Simulation summary

## GaSbAs₂ in No. 166
DFT (PBEsol) results
crystal density: 6.702 g/cc
mean nearest-neighbour distance: 2.729 Å
a: 3.910 Å
lattice constant c: 19.16 Å
average Sb-site bond length (6 nearest neighbors): 2.844 Å

## Zn₂Cu₃Y in No. 65
DFT (r2SCAN) results
crystal density: 7.435 g/cc
mean nearest-neighbour distance: 2.580 Å
a: 5.095 Å
lattice parameter b: 8.720 Å
lattice constant c: 4.125 Å
average Zn-site bond length (8 nearest neighbors): 2.538 Å

## SiSn in No. 24
DFT (r2SCAN) results
crystal density: 4.540 g/cc
mean nearest-neighbour distance: 2.505 Å
a: 5.982 Å
lattice parameter b: 5.992 Å
lattice constant c: 11.98 Å
average Sn-site bond length (2 nearest neighbors): 2.612 Å

## Cs₃FrAt₄ in No. 229
DFT (r2SCAN) results
crystal density: 5.694 g/cc
mean nearest-neighbour distance: 4.106 Å
a: 9.482 Å
average bond length from Fr to its 8 closest atoms: 4.106 Å
average bond length from Cs to its 8 closest atoms: 4.106 Å

## Ca₆SeS₄ in No. 12
hybrid DFT (HSE06) results
crystal density: 2.639 g/cc
mean nearest-neighbour distance: 2.848 Å
a: 6.998 Å
lattice parameter b: 12.19 Å
lattice constant c: 6.997 Å
lattice angle β of the conventional cell: 109.2 degrees

## AlGa₄BAs₆ in No. 156
DFT (r2SCAN) results
crystal density: 4.980 g/cc
mean nearest-neighbour distance: 2.354 Å
a: 3.916 Å
lattice constant c: 19.24 Å
mean first-shell distance at the As site: 2.399 Å

## BaPtO3 in Cmcm
DFT (r2SCAN) results
crystal density: 9.204 g/cc
mean nearest-neighbour distance: 2.173 Å
a: 3.269 Å
lattice parameter b: 10.83 Å
lattice constant c: 7.756 Å
average Ba-site bond length (8 nearest neighbors): 2.695 Å

## Tl₂YLuTe₃S in No. 6
DFT (r2SCAN) results
crystal density: 6.971 g/cc
mean nearest-neighbour distance: 2.998 Å
a: 7.436 Å
lattice parameter b: 4.305 Å
lattice constant c: 8.486 Å
lattice angle β of the conventional cell: 107.5 degrees